Simulation summary

Q: What does r2SCAN give for Cu4AgSn [F-43m, no. 216]?
A: The small-sphere absorption in water over the 400–700 nm range is 16 μm²/μm³ and the small-sphere absorption in water over the 700–1350 nm range is 4.8 μm²/μm³.

Q: What does r2SCAN+rVV10 give for AgScSnSe4 [Imma, no. 74]?
A: The small-sphere absorption in water over the 400–700 nm range is 7.6 μm²/μm³ and the small-sphere absorption in water over the 700–1350 nm range is 2.2 μm²/μm³.

Task: estimate the r2SCAN result for CaPt3As [I4mm].
Answer: small-sphere absorption in water over the 400–700 nm range 16 μm²/μm³ and small-sphere absorption in water over the 700–1350 nm range 5.1 μm²/μm³

Task: estimate the r2SCAN result for YCu6Zn6 [Immm].
Answer: small-sphere absorption in water over the 400–700 nm range 23 μm²/μm³ and small-sphere absorption in water over the 700–1350 nm range 2.4 μm²/μm³

Q: What does r2SCAN give for RhPdZn6 [Fmmm, no. 69]?
A: The small-sphere absorption in water over the 400–700 nm range is 19 μm²/μm³ and the small-sphere absorption in water over the 700–1350 nm range is 3.3 μm²/μm³.

Q: What does r2SCAN give for SmAg2Ge2 [I4/mmm, no. 139]?
A: The small-sphere absorption in water over the 400–700 nm range is 17 μm²/μm³ and the small-sphere absorption in water over the 700–1350 nm range is 6.4 μm²/μm³.

Task: estimate the r2SCAN result for C54 TiGe2.
Answer: small-sphere absorption in water over the 400–700 nm range 9.8 μm²/μm³ and small-sphere absorption in water over the 700–1350 nm range 4.9 μm²/μm³

Task: estimate the r2SCAN result for SrPt12B6 [R-3m, no. 166].
Answer: small-sphere absorption in water over the 400–700 nm range 17 μm²/μm³ and small-sphere absorption in water over the 700–1350 nm range 5.8 μm²/μm³